DFT results

Formula	Symmetry	System	Theory	Result
Co₃Si₂(112̄0)	P6̄m2	5.6 Å film	DFT-PBEsol	WF 5.08 eV
Sn2SSe	R-3m	-	DFT-PBEsol	cell length a 4.137 Å; lattice constant c 20.23 Å; ρ_calc 5.791 g/cm3; mean nearest-neighbor separation 2.903 Å; minimum interatomic distance 2.883 Å